Computed values

Formula & Space group & Case & Method & Remark & Result & experimental value \\
\hline
TaW$_3$S$_7$Se & P3m1 & neutral tungsten vacancy defect (site 2 of 3), 36-atom cell, μ$_i$ = μ$_i$(pure element) & optB88-vdW & doubtful: it includes the strain energy of another functional's geometry & formation energy 5.51 eV & - \\
ZrSnS$_4$ & Imma & - & GLLB-SC & - & hole conductivity effective mass (directional harmonic mean) 0.730 m₀ & - \\
CaH$_2$ (110) surface & Fm$\bar{3}$m & 5.7 Å thick film & r²SCAN & doubtful: it includes the strain energy of another functional's geometry & γ$_{surf}$ 0.67 J m-2 & - \\
ordered GaP$_{0.8}$Sb$_{0.2}$ & I$\bar{4}$m2 & - & PBEsol & - & enthalpy of formation -0.31 eV per atom & - \\
SnS & Pnma & (010) surface, 8.0 Å film & LDA & - & electron affinity χ 4.20 eV & SnS (Pnma): electron affinity = 3.65 eV (single crystal, 300 K, XPS and IPES) \\
TaWMo & I4mm & neutral H interstitial, 27-atom cell, from the pure elements & PBEsol & doubtful & formation energy 0.14 eV & - \\
BaTiO3 & Pm & neutral Ba vacancy, 30-atom cell & PBEsol & doubtful: the moment doesn't fit the electron count, so bands are partly filled on this k-mesh & total spin moment m$_s$ of the cell 1.227 μB; maximum site-projected spin moment 0.124 μB & - \\
ordered Sn$_{0.5}$Si$_{3.5}$GeC$_3$ & Pm & - & LDA & - & D(E) averaged from about 0.4 eV below to about 0.4 eV above E$_F$ 0.104 states/eV per atom & - \\